| crystal | system | functional | remark | result |
|---|---|---|---|---|
| clean Cu(111) | reaction AlEt3 → AlEt2* + Et* (AlEt3 = triethylaluminium) at a full inhibitor layer of butanethiol (bound by BuSH → C4H9S* + ½ H2; 6.1 per nm²), in-plane cell area 1.48 nm² | rev-vdW-DF2//r²SCAN+rVV10 | not checked against measurements; a surface atom is drawn up, over an unknown barrier; includes a rearrangement of the surface; the inhibitors move aside, over an unknown barrier | reaction energy to the adsorbed products, relative to the separated reactants 1.46 eV |
| amorphous SiO2 with 4.1 OH/nm² | trihydrido(trimethylamine)aluminium adsorbed on a full inhibitor layer of (dimethylamino)trimethylsilane (bound by SiMe3(NMe2) + H* → SiC3H9* + C2H7N; 2.8 per nm²), in-plane cell area 1.45 nm² | HSE06-D3(BJ)//r²SCAN+rVV10 | not checked against measurements; one patch of a glass that a learned potential made; the slab has a lower form | molecular adsorption energy (negative if bound) -0.48 eV |
| clean Ru(0001) | reaction [C6H6N]* + HfCp2Me2 → Me* + [C6H6N]Hf(C5H5)2Me* (HfCp2Me2 = bis(cyclopentadienyl)dimethylhafnium) at a full inhibitor layer of aniline (bound by aniline → C6H6N* + ½ H2; 1.9 per nm²), less one molecule per cell,, in-plane cell area 1.57 nm² | rev-vdW-DF2//r²SCAN+rVV10 | not checked against measurements | reaction energy to the adsorbed products, relative to the separated reactants -1.55 eV |
| clean Mo(110) | reaction C3H4F3S* → C3H4F3* + S* at a full inhibitor layer of CF3C2H4SH (bound by CF3C2H4SH → C3H4SF3* + ½ H2; 5.9 per nm²), in-plane cell area 1.54 nm² | r²SCAN+rVV10 | the top and products are at different molecules of the layer | Bader atomic charge of the Mo atom taking part in the reaction, at the transition state 0.23 e; Bader atomic charge of the C atom taking part in the reaction, at the transition state -0.18 e; Bader atomic charge of the S atom taking part in the reaction, at the transition state -0.71 e |
| clean (100) surface of TiN | reaction [C7H5O2]* + MoCl5 → Cl* + [C7H5O2]MoCl4* at a full inhibitor layer of benzoic acid (bound by PhCOOH → C7H5O2* + ½ H2; 5.6 per nm²), 10 Pa gas pressure, 1.78 nm² cell | transition-state theory on r²SCAN+rVV10 | not checked against measurements; each molecule is taken to wait as the bound ion; from a constrained structure, not a true saddle; its electronic state is in doubt; the adsorbed precursor is ionized, so this holds only at about one per cell; the final products' energy is unknown; with estimated vibrations | log10 of the net turnover frequency in s⁻¹ at 250 °C, neglecting competing reactions -82.3; log10 of the net turnover frequency in s⁻¹ at 400 °C, neglecting competing reactions -61.6; log10 of the net turnover frequency in s⁻¹ at 550 °C, neglecting competing reactions -49.1 |
| bare W(110) | tetrakis(dimethylamido)hafnium adsorbed on a full inhibitor layer of aniline (bound by aniline → C6H6N* + ½ H2; 2.7 per nm²), less one molecule per cell,, 1.48 nm² cell | transition-state theory on optB88-vdW//r²SCAN+rVV10 | not checked against measurements; with estimated vibrations | activation energy of non-dissociative desorption at 250 °C (Arrhenius) 1.06 eV; lg(k_des/s⁻¹), molecular desorption, T = 150 °C 6.4; lg(k_des/s⁻¹), molecular desorption, T = 250 °C 8.9; lg(k_des/s⁻¹), molecular desorption, T = 350 °C 10.5 |
| clean Ir(111) | reaction [C5H14NSi]* + MoO2Cl2 → Cl* + [C5H14NSi]MoO2Cl* at a full inhibitor layer of (dimethylamino)trimethylsilane (bound by SiMe3(NMe2) → SiC5H14N* + ½ H2; 1.9 per nm²), 10 Pa gas pressure, 1.59 nm² cell | transition-state theory on r²SCAN+rVV10 | not checked against measurements; an unconfirmed saddle; with estimated vibrations | log10(A / s⁻¹) for the reaction from the adsorbed state at 400 °C 13.2; lg(k/s⁻¹) for the reaction starting from the adsorbed state, 400 °C 3.7 |
| amorphous HfO2 with 6.7 OH/nm² | reaction C3H7O* + H2O → iPrOH + OH* at a full inhibitor layer of isopropanol (bound by iPrOH + OH* → C3H7O* + H2O; 5.0 per nm²), 10 Pa gas pressure, 1.19 nm² cell | transition-state theory on optB88-vdW//r²SCAN+rVV10 | r2SCAN+rVV10 missed its lab check on layers' densities and losses; an unconfirmed saddle; one patch of a glass that a learned potential made; other bonds change too; the loss may only thin the layer; the product isn't quite the equation's; the top comes before the co-reactant splits; with estimated vibrations | log10 of the net turnover frequency in s⁻¹ at 150 °C, neglecting competing reactions 1.3; log10 of the net turnover frequency in s⁻¹ at 250 °C, neglecting competing reactions 1.7; log10 of the net turnover frequency in s⁻¹ at 350 °C, neglecting competing reactions 2.0; log10 of the net turnover frequency in s⁻¹ at 450 °C, neglecting competing reactions 2.2 |
| wz-CoO(0001) with 5.7 bridging OH nm⁻², as a model of the native oxide on cobalt | Mo(C6H6)2 adsorbed, in-plane cell area 1.40 nm² | HSE06-D3(BJ)//r²SCAN+rVV10 | not checked against measurements; a structure isn't fully relaxed | molecular adsorption energy (negative if bound) -0.78 eV |
| amorphous Al2O3 with 7.2 OH/nm² | reaction C8H11O3Si* + H2 → C8H12O3Si + H* at a full inhibitor layer of trimethoxy(phenyl)silane (bound by SiPh(OMe)3 + H* → SiC8H11O2* + CH4O; 1.8 per nm²), in-plane cell area 1.11 nm² | HSE06-D3(BJ)//r²SCAN+rVV10 | r2SCAN+rVV10 missed its lab check on layers' densities and losses; crowded by its periodic images; one patch of a glass that a learned potential made; the slab has a lower form | ETS − EIS, with the adsorbed state as initial state (IS) 1.81 eV; transition-state level, with the zero of energy at the separated reactants 1.71 eV |
| (0001) facet of hexagonal La2O3 bearing 10.0 hydroxyl (OH) groups per square nanometer | MoO2Cl2 adsorbed on a full inhibitor layer of aniline (bound by aniline + OH* → C6H6N* + H2O; 3.3 per nm²), in-plane cell area 1.20 nm² | r²SCAN+rVV10 | not checked against measurements; the slab has a lower form; the surface has many forms, and lower ones may exist | molecular adsorption energy (negative if bound) -0.81 eV |
| 2×1 reconstruction of Si(100) with one OH and one H coadsorbed on each dimer and OH at the same end of every dimer in a row | reaction Si-H* + RuCp2 → Si-Ru(C5H5)* + CpH (with further changes of bonds; RuCp2 = bis(cyclopentadienyl)ruthenium), in-plane cell area 1.18 nm² | HSE06-D3(BJ)//r²SCAN+rVV10 with a ωB97M-V cluster correction | not checked against measurements; the gaseous product is hardly bound there | reaction energy to the adsorbed products, relative to the separated reactants 1.70 eV |
| bare Pt(111) | reaction Hf(NMe2)4 → Hf(NMe2)3* + NMe2* (Hf(NMe2)4 = tetrakis(dimethylamido)hafnium) at a full inhibitor layer of butanal (bound by butanal → C4H7O* + ½ H2; 5.4 per nm²), 1.67 nm² cell, gas at 10 Pa | transition-state theory on r²SCAN+rVV10 | not checked against measurements; from a constrained structure, not a true saddle; the final products' energy is unknown; the reference layer relaxed to a lower form; with estimated vibrations | log10 of the net turnover frequency in s⁻¹ at 150 °C, neglecting competing reactions -41.3; log10 of the net turnover frequency in s⁻¹ at 250 °C, neglecting competing reactions -34.8; log10 of the net turnover frequency in s⁻¹ at 350 °C, neglecting competing reactions -30.4 |